Computed values

Calculations on TiNb$_2$In$_2$ [R-3m] with r2SCAN yield a Curie point temperature of 55 K, a T$_{MFA}$ of 70 K, a Curie–Weiss temperature of 70 K, a spin-wave stiffness constant D of 567 meV Å² and an A$_{exch}$ of 1.3 pJ/m. Calculations on HgZn$_3$O$_4$ [Pmn2$_1$] with HSE06+SOC yield an intrinsic S$_{aa}$(600 K) of -771 μV K⁻¹, an intrinsic S$_{aa}$(900 K) of -534 μV K⁻¹, a S$_b$ (undoped, 600 K) of -836 μV K⁻¹, a S$_b$ (undoped, 900 K) of -553 μV K⁻¹, an intrinsic Seebeck coefficient along the c axis at 600 K of -891 μV K⁻¹ and an intrinsic Seebeck coefficient along the c axis at 900 K of -585 μV K⁻¹. Calculations on cubic LaPd$_3$(100) grown on monoclinic AlNbO$_4$(001) with r2SCAN+rVV10 (remark: this method failed a lab check: work of separation) yield an ideal work of separation of 0.95 J/m2. With r2SCAN+rVV10 with HSE06 band edges, we obtain for a native Pb interstitial in PbSnTe$_2$ [R3m] (at the chemical potential limit most favorable to the defect) (remark: further charges may be stable) a charge-state +2 formation energy (E$_F$ at the VB maximum) of 1.14 eV and a charge-state 0 formation energy (E$_F$ at the VB maximum) of 0.92 eV. Calculations on tetragonal Ca4AsNSe [I4mm, No. 107] with HSE06+SOC yield an intrinsic Seebeck coefficient along the c axis at 900 K of 58 μV K⁻¹. With r2SCAN+SOC, we obtain for MnFe2Rh3 [P4/mmm] a μ$_{orb}$ of Mn (spins ∥ c) of 0.014 μB, a μ$_{orb}$ of Fe (spins ∥ c) of 0.061 μB, an orbital magnetic moment of manganese with spins along the a axis of 0.016 μB and an orbital magnetic moment of iron with spins along the a axis of 0.062 μB. Calculations on Mo$_2$CoNi [Pmm2] with r2SCAN+SOC yield an anisotropy constant K of 0.0049 MJ/m³ and a magnetic anisotropy ΔE of 0.0016 meV per magnetic atom. Calculations on the 197Au Mössbauer effect in BaAuSn$_2$ [Cmcm] with r2SCAN yield a quadrupole splitting (QS) at the Au site of -0.92 mm/s, an EFG tensor eigenvalue V$_{zz}$ for Au of -7.85 ×10²¹ V/m² and a η$_Q$(Au) of 0.81.